First-principles data

Task: estimate the CCSD(T)//ωB97X-D3(BJ) result for the gas-phase dissociative electron attachment e⁻ + CoCp(PH3) → CoCp⁻ + PH3 (remark: not checked against measurements; some of this molecule's thresholds have a large triples correction; a structure keeps a stray imaginary mode).
Answer: thermochemical onset at 0 K 0.81 eV

Q: What does r2SCAN-D4//ωB97X-D3(BJ) give for the gas-phase dissociative ionization e⁻ + Hf(CF3)(NMe2)3 → Hf(NMe2)3 + CF3⁺ + 2 e⁻ (remark: not checked against measurements)?
A: The thermochemical onset at 0 K is 12.65 eV.

Q: What does CCSD(T)//ωB97X-D3(BJ) give for the gas-phase ion-pair formation e⁻ + MoCl3(NCMe) → MoCl2(NCMe)⁺ (rearranged) + Cl⁻ + e⁻ (NCMe: acetonitrile) (remark: not checked against measurements)?
A: The thermochemical onset at 0 K is 7.00 eV.

Task: estimate the r2SCAN-D4//ωB97X-D3(BJ) result for the gas-phase dissociative ionization e⁻ + NbCl5(SMe2) → NbCl4(SMe2) + Cl⁺ + 2 e⁻ (remark: not checked against measurements).
Answer: thermochemical onset at 0 K 16.11 eV

Q: What does r2SCAN-D4//ωB97X-D3(BJ) give for the gas-phase dissociative ionization e⁻ + CrO2(OiPr)2 → CrO2(OiPr)⁺ (rearranged) + OiPr + 2 e⁻ (remark: not checked against measurements)?
A: The thermochemical onset at 0 K is 11.48 eV.

Q: What does ωB97M-V//ωB97X-D3(BJ) give for the gas-phase ion-pair formation e⁻ + Co(EtCp)(OH) → Co(EtCp)⁺ + OH⁻ + e⁻ (remark: not checked against measurements)?
A: The thermochemical onset at 0 K is 9.04 eV.

Task: estimate the B2GP-PLYP-D3(BJ)//ωB97X-D3(BJ) result for the gas-phase dissociative ionization e⁻ + GeF(hmds) → Ge(hmds)⁺ + F + 2 e⁻ (hmds: bis(trimethylsilyl)amido) (remark: not checked against measurements).
Answer: thermochemical onset at 0 K 11.17 eV

Task: estimate the PBE0-D3(BJ)//ωB97X-D3(BJ) result for the gas-phase ion-pair formation e⁻ + S(OH)(OtBu) → S(OtBu)⁺ (as loosely held pieces) + OH⁻ + e⁻ (remark: not checked against measurements).
Answer: thermochemical onset at 0 K 9.23 eV

Q: What does B2GP-PLYP-D3(BJ)//ωB97X-D3(BJ) give for the gas-phase dissociative ionization e⁻ + RhCp(vtms) → RhCp⁺ + SiMe3(vinyl) + 2 e⁻ (vtms: vinyltrimethylsilane) (remark: not checked against measurements)?
A: The thermochemical onset at 0 K is 9.12 eV.

Q: What does ωB97M-V//ωB97X-D3(BJ) give for the gas-phase ion-pair formation e⁻ + SeH(OSiMe3) → Se(OSiMe3)⁺ + H⁻ + e⁻ (remark: not checked against measurements)?
A: The thermochemical onset at 0 K is 10.23 eV.

Q: What does CCSD(T)//ωB97X-D3(BJ) give for the gas-phase ion-pair formation e⁻ + MgCp(SiH3) → MgCp⁺ + SiH3⁻ + e⁻ (remark: not checked against measurements)?
A: The thermochemical onset at 0 K is 7.84 eV.

Task: estimate the CCSD(T)//ωB97X-D3(BJ) result for the gas-phase dissociative ionization e⁻ + GaF3(OMe2) → GaF2(OMe2) + F⁺ + 2 e⁻ (remark: not checked against measurements).
Answer: thermochemical onset at 0 K 23.05 eV

Q: What does CCSD(T)//ωB97X-D3(BJ) give for the gas-phase dissociative ionization e⁻ + ZnCl2(OMe2) → ZnCl(OMe2)⁺ + Cl + 2 e⁻ (remark: not checked against measurements)?
A: The thermochemical onset at 0 K is 10.91 eV.

Task: estimate the CCSD(T)//ωB97X-D3(BJ) result for the gas-phase dissociative ionization e⁻ + c-C4H3F5 → C4H2F5 (SMILES FC1[CH]C(F)(F)C1(F)F) + H⁺ + 2 e⁻ (parent molecule: 1,1,2,2,3-pentafluorocyclobutane).
Answer: thermochemical onset at 0 K 18.02 eV

Q: What does B2GP-PLYP-D3(BJ)//ωB97X-D3(BJ) give for the gas-phase dissociative ionization e⁻ + MnCp(CO)2(OH2) → Mn(CO)2(OH2)⁺ + Cp + 2 e⁻ (remark: not checked against measurements; spin-contaminated)?
A: The thermochemical onset at 0 K is 10.55 eV.

Q: What does r2SCAN-D4//ωB97X-D3(BJ) give for the gas-phase dissociative ionization e⁻ + CoCp(thf) → CoCp⁺ + THF + 2 e⁻ (thf: tetrahydrofuran) (remark: not checked against measurements)?
A: The thermochemical onset at 0 K is 7.94 eV.

Q: What does CCSD(T)//ωB97X-D3(BJ) give for the gas-phase ion-pair formation e⁻ + AlMe(acac) → AlMe⁺ + acac⁻ + e⁻ (acac: acetylacetonato) (remark: not checked against measurements)?
A: The thermochemical onset at 0 K is 9.11 eV.

Q: What does r2SCAN-D4//ωB97X-D3(BJ) give for the gas-phase ion-pair formation e⁻ + PCl2(SMe) → PCl2⁻ + SMe⁺ (rearranged) + e⁻ (remark: not checked against measurements)?
A: The thermochemical onset at 0 K is 9.10 eV.

Q: What does r2SCAN-D4//ωB97X-D3(BJ) give for the gas-phase dissociative ionization e⁻ + IrCp(vtms)(CO) → IrCp(CO) + SiMe3(vinyl)⁺ + 2 e⁻ (vtms: vinyltrimethylsilane) (remark: not checked against measurements; a ground state's spin is unsure)?
A: The thermochemical onset at 0 K is 11.46 eV.

Q: What does PBE0-D3(BJ)//ωB97X-D3(BJ) give for the gas-phase dissociative electron attachment e⁻ + Hf(NMe2)3(NSi2H6) → Hf(NMe2)2(NSi2H6) + NMe2⁻ (remark: not checked against measurements)?
A: The thermochemical onset at 0 K is 3.59 eV.

Task: estimate the B2GP-PLYP-D3(BJ)//ωB97X-D3(BJ) result for the gas-phase dissociative electron attachment e⁻ + InMe(NMe3) → In(NMe3)⁻ (as loosely held pieces) + CH3 (remark: not checked against measurements; another form is lower in this method).
Answer: thermochemical onset at 0 K 2.32 eV

Q: What does r2SCAN-D4//ωB97X-D3(BJ) give for the gas-phase dissociative ionization e⁻ + GeCl(NMe2)2 → GeCl(NMe2) + NMe2⁺ (rearranged) + 2 e⁻ (remark: not checked against measurements)?
A: The thermochemical onset at 0 K is 6.89 eV.

Q: What does ωB97M-V//ωB97X-D3(BJ) give for the gas-phase dissociative ionization e⁻ + SeMe(NiPr2) → SeMe⁺ + NiPr2 + 2 e⁻ (remark: not checked against measurements)?
A: The thermochemical onset at 0 K is 10.78 eV.

Q: What does PBE0-D3(BJ)//ωB97X-D3(BJ) give for the gas-phase electron-impact dissociative ionization e + Fe(CO)4(N2) → Fe(CO)3(N2)⁺ + CO + 2e (remark: the double hybrid and the other functionals disagree; a ground state's spin is unsure)?
A: The thermochemical onset at 0 K is 8.28 eV.